DFT results

Al(110) slab, initially bare, with S surface coverage of 13.3 atoms per square nanometre, 0.90 nm² cell by r2SCAN+rVV10 (remark: a rebuilt layer, which a real surface needn't reach; from a provisional projection) -> ICOHP_avg,before of retained Al–Al back bonds for surface Al that ends up bonded to 1 added S -1.67 eV, final-state average ICOHP of the unbroken back bonds to Al of surface Al atoms having 1 added S neighbors -1.93 eV
NiAl(110) slab, initially bare, with Cl surface coverage of 4.3 atoms per square nanometre, 0.92 nm² cell by r2SCAN+rVV10 (remark: from a provisional projection) -> baseline mean ICOHP per surviving Ni–Al back bond, prior to modification, surface Ni that goes on to bond 1 added Cl -1.56 eV, avg. ICOHP (Ni–Al back bonds, intact), after modification, surface Ni bound to 1 added Cl -1.43 eV
a rearranged form of amorphous Al2O3 with OH, after adsorbing 1.8 HCl per nm², 1.11 nm² cell by r2SCAN+rVV10 (remark: a rebuilt layer, which a real surface needn't reach; from a provisional projection; one patch of a glass that a learned potential made) -> baseline mean ICOHP per surviving O–Al back bond, prior to modification, surface O that goes on to bond 1 added H -4.99 eV, avg. ICOHP (O–Al back bonds, intact), after modification, surface O bound to 1 added H -5.17 eV